Simulation summary

ZnCo₄Fe₃ (space group No. 123), dilute Cu solute / r2SCAN / binding energy between a vacancy and a solute Cu atom: 0.07 eV
W₃Ta (space group No. 63), dilute Cu solute / r2SCAN / binding energy between a vacancy and a solute Cu atom: 0.63 eV